Computed values

[DFT (r2SCAN)] KCu5S3 (Pmma): density ρ = 4.76 g cm⁻³, E_hull (compound itself excluded from the hull) = 23 meV atom⁻¹, crystal binding energy relative to isolated atoms = 3.69 eV atom⁻¹
[DFT (PBEsol)] In4As2PSb under +0.6% strain: formation energy relative to the binaries = 27.5 meV atom⁻¹
[DFT (r2SCAN)] ScCuGe (P-62m): magnetization M = 0.00 μB/atom
[VASP (PBEsol with hybrid band edges)] arsenic-doped WSe2 with a dopant concentration of 10^17.1 cm⁻³, annealed at 425 °C after growth at 900 °C, an anion share of 0.3 and a hydrogen partial pressure of 10^−3.5 bar: log10 of the p-type carrier density in 1/cm³ = 16.44, dopant supersaturation = -0.657 eV
[our DFT code (PBEsol)] defect of charge −1 in silicon comprising 1 added B, 2 added O and 2 missing Si (geometry 042383): net change in energy since the start = -0.24 eV
[hybrid DFT (HSE06)] Hg2Ta2O7 (Fd-3m): calculated minimum direct energy gap = 2.68 eV
[hybrid DFT (HSE06)] KNO2 (potassium nitrite) (Imm2): calculated minimum direct energy gap = 4.58 eV
[r2SCAN+rVV10] CsAcTe2 (Fm-3m), (111) face (remark: perhaps lowered by a distortion): specific surface energy = 0.42 J/m²
[DFT (r2SCAN)] La2Pt2InPbGe2 (Immm): density ρ = 10.06 g cm⁻³, E_hull (compound itself excluded from the hull) = 62 meV atom⁻¹, crystal binding energy relative to isolated atoms = 4.91 eV atom⁻¹, N(EF) = 0.39 per eV per atom
[r2SCAN+rVV10] AcH3 (actinium trihydride) (Fm-3m): cell volume per atom = 12.2 Å^3/atom
[r2SCAN+rVV10] K2PtBr6 (potassium hexabromoplatinate) (P4/mnc): density ρ = 4.71 g cm⁻³, E_hull (compound itself excluded from the hull) = -93 meV atom⁻¹, crystal binding energy relative to isolated atoms = 3.02 eV atom⁻¹ [experiment: K2PtBr6 (Fm-3m): density 4.66 g/cm³]
[ΔSCF r2SCAN] negatively charged NV center in cubic SiC strained by (+0.3%, +0.3%, +2%): zero-phonon transition energy = 1.030 eV
[DFT (r2SCAN)] Ba3PbNd8Pd4O20 (I4/m), spin polarization neglected: formation energy from the elements = -2.75 eV atom⁻¹
[DFT (r2SCAN)] LuCo2B2C (I4/mmm), spin polarization neglected: formation energy from the elements = -0.41 eV atom⁻¹
[DFT (PBE)] CrB-type ThCo: formation energy from the elements = -0.34 eV atom⁻¹
[DFT (r2SCAN)] Ti2VB2C2 (R3m): magnetization M = 0.00 μB/atom